Simulation summary

Nb3VTe8 (space group R-3m), sheet, 1 layer | rVV10 (remark: not the ground state) | ⟨dNN⟩: 2.801 Å | vertical distance between the top and bottom atoms: 3.726 Å | lattice parameter along the a axis: 7.439 Å
Nb₃Ru intermetallic (space group Cmcm), (110) surface, t_film = 10.4 Å | r2SCAN | ⟨dNN⟩: 2.658 Å | slab thickness d between the centres of the outermost atoms: 9.101 Å | minimum atomic pair distance r_min: 2.511 Å
Zn2InSb2 (space group P-3m1), (10-11) surface, 13.4 Å film | r2SCAN | ⟨dNN⟩: 2.753 Å | slab thickness d between the centres of the outermost atoms: 11.26 Å | minimum atomic pair distance r_min: 2.614 Å
IrSiTe(001) slab (space group P2₁/c), t_film = 8.7 Å | r2SCAN | ⟨dNN⟩: 2.404 Å | slab thickness d between the centres of the outermost atoms: 7.299 Å | minimum atomic pair distance r_min: 2.273 Å
Fe₄Co₃Pd intermetallic (space group I4/mmm), (100) surface, t_film = 9.6 Å | PBEsol | ⟨dNN⟩: 2.409 Å | slab thickness d between the centres of the outermost atoms: 7.783 Å | minimum atomic pair distance r_min: 2.344 Å
ISY (space group Pmmn), freestanding sheet, 1 layer thick | HSE06+D3 | ⟨dNN⟩: 2.814 Å | vertical distance between the top and bottom atoms: 6.700 Å | lattice parameter along the a axis: 4.170 Å | b-axis length: 5.305 Å
Zr3Ag5, (110) film, about 7 Å thick, with Mg for the outermost Ag | PBEsol | ⟨dNN⟩: 2.807 Å | vertical distance between the top and bottom atoms: 5.746 Å
indium selenide (In₈Se), slab cut parallel to the (100) plane, approx. thickness 11 Å, Al instead of the outermost In | PBEsol | ⟨dNN⟩: 2.959 Å | vertical distance between the top and bottom atoms: 8.735 Å | distance from a substituted site to the nearest host atom in the film: 2.734 Å
yttrium molybdenum nitride (YMoN₃) (space group P2₁/m), (110) surface, t_film = 8.9 Å | HSE06 | ⟨dNN⟩: 1.915 Å | slab thickness d between the centres of the outermost atoms: 7.655 Å | minimum atomic pair distance r_min: 1.718 Å
barium hafnium oxide (Ba₂HfO₄) (space group I4/mmm), (001) surface, t_film = 6.7 Å | PBEsol | ⟨dNN⟩: 2.301 Å | slab thickness d between the centres of the outermost atoms: 4.149 Å | minimum atomic pair distance r_min: 2.074 Å
lanthanum rhodium silicide (LaRhSi₂) (space group Cmcm), (001) surface, t_film = 8.4 Å | PBEsol | ⟨dNN⟩: 2.568 Å | slab thickness d between the centres of the outermost atoms: 6.314 Å | minimum atomic pair distance r_min: 2.357 Å
Sc₅Si₂Te₂(100) slab (space group Cmce), t_film = 14.2 Å | r2SCAN | ⟨dNN⟩: 2.776 Å | slab thickness d between the centres of the outermost atoms: 13.20 Å | minimum atomic pair distance r_min: 2.632 Å
Pt₄Cu₃Al intermetallic (space group C2/m), (100) surface, t_film = 5.9 Å | r2SCAN | ⟨dNN⟩: 2.571 Å | slab thickness d between the centres of the outermost atoms: 4.134 Å | minimum atomic pair distance r_min: 2.511 Å
Zr2Co2Au (space group P4/mbm), (100) surface, 10.4 Å film | r2SCAN | ⟨dNN⟩: 2.560 Å | slab thickness d between the centres of the outermost atoms: 8.950 Å | minimum atomic pair distance r_min: 2.484 Å
Ti2WCu4Al (space group P21/m), (100) surface, 11.6 Å film | r2SCAN | ⟨dNN⟩: 2.543 Å | slab thickness d between the centres of the outermost atoms: 10.29 Å | minimum atomic pair distance r_min: 2.448 Å
Pd₇Cu₄Ga intermetallic (space group P-3m1), (10-10) surface, t_film = 7.3 Å | r2SCAN | ⟨dNN⟩: 2.525 Å | slab thickness d between the centres of the outermost atoms: 5.705 Å | minimum atomic pair distance r_min: 2.476 Å
Pt5Al (space group P-62m), (10-10) surface, 16.6 Å film | r2SCAN | ⟨dNN⟩: 2.648 Å | slab thickness d between the centres of the outermost atoms: 15.15 Å | minimum atomic pair distance r_min: 2.474 Å
NbV₄Mn₅ intermetallic (space group P4/mmm), (101) surface, t_film = 11.3 Å | r2SCAN | ⟨dNN⟩: 2.383 Å | slab thickness d between the centres of the outermost atoms: 10.45 Å | minimum atomic pair distance r_min: 2.216 Å
Ta7Mo (space group R-3m), (11-20) surface, 4.6 Å film | r2SCAN | ⟨dNN⟩: 2.638 Å | slab thickness d between the centres of the outermost atoms: 2.235 Å | minimum atomic pair distance r_min: 2.561 Å
ZrNb₂Mo intermetallic (space group P4/mmm), (110) surface, t_film = 9.1 Å | r2SCAN | ⟨dNN⟩: 2.719 Å | slab thickness d between the centres of the outermost atoms: 6.833 Å | minimum atomic pair distance r_min: 2.624 Å
Au₈CuIn₂ intermetallic (space group Immm), (001) surface, t_film = 17.7 Å | r2SCAN | ⟨dNN⟩: 2.786 Å | slab thickness d between the centres of the outermost atoms: 16.14 Å | minimum atomic pair distance r_min: 2.717 Å
rhodium silver telluride (RhAgTe₄) (space group P2/m), (100) surface, t_film = 15.4 Å | r2SCAN | ⟨dNN⟩: 2.666 Å | slab thickness d between the centres of the outermost atoms: 13.79 Å | minimum atomic pair distance r_min: 2.603 Å
scandium telluride (Sc₂Te₃) (space group R-3c), (0001) surface, t_film = 9.9 Å | PBEsol | ⟨dNN⟩: 2.854 Å | slab thickness d between the centres of the outermost atoms: 6.726 Å | minimum atomic pair distance r_min: 2.811 Å
As₂SSc₃, slab cut parallel to the (10-10) plane, t_film ≈ 10 Å, surface ∥ parent {211}_cubic, outermost Sc → In | PBEsol | ⟨dNN⟩: 2.631 Å | vertical distance between the top and bottom atoms: 9.411 Å | distance from a substituted site to the nearest host atom in the film: 2.817 Å
YCo4Sn2Ge4 (space group I-42m), (001) surface, 8.3 Å film | r2SCAN | ⟨dNN⟩: 2.382 Å | slab thickness d between the centres of the outermost atoms: 7.773 Å | minimum atomic pair distance r_min: 2.266 Å
Ir₄Co intermetallic, slab cut parallel to the (0001) plane, t_film ≈ 11 Å, surface ∥ parent {111}_cubic, outermost Ir → Ru | PBEsol | ⟨dNN⟩: 2.603 Å | vertical distance between the top and bottom atoms: 8.386 Å | distance from a substituted site to the nearest host atom in the film: 2.626 Å
Hg5SeTe4 (space group I-4), (100) surface, 5.1 Å film | r2SCAN | ⟨dNN⟩: 2.597 Å | slab thickness d between the centres of the outermost atoms: 4.476 Å | minimum atomic pair distance r_min: 2.478 Å
Sr2PdAl (space group R3m), (11-20) surface, 4.4 Å film | r2SCAN | ⟨dNN⟩: 2.723 Å | slab thickness d between the centres of the outermost atoms: 2.743 Å | minimum atomic pair distance r_min: 2.413 Å
Pd₂AuGa₂ intermetallic (space group P4/mbm), (100) surface, t_film = 10.7 Å | r2SCAN | ⟨dNN⟩: 2.545 Å | slab thickness d between the centres of the outermost atoms: 8.805 Å | minimum atomic pair distance r_min: 2.520 Å
zirconium aluminum arsenide (Zr₄AlAs) (space group P4/mcc), (101) surface, t_film = 8.4 Å | r2SCAN | ⟨dNN⟩: 2.758 Å | slab thickness d between the centres of the outermost atoms: 6.994 Å | minimum atomic pair distance r_min: 2.694 Å
rubidium silver tantalum sulfide (Rb₂AgTaS₄) (space group Fddd), (010) surface, t_film = 13.5 Å | HSE06 | ⟨dNN⟩: 2.581 Å | slab thickness d between the centres of the outermost atoms: 12.51 Å | minimum atomic pair distance r_min: 2.268 Å
ordered NbW₀.₈Mo₀.₂(101) slab (space group P4/mmm), t_film = 9.4 Å | r2SCAN | ⟨dNN⟩: 2.686 Å | slab thickness d between the centres of the outermost atoms: 8.536 Å | minimum atomic pair distance r_min: 2.563 Å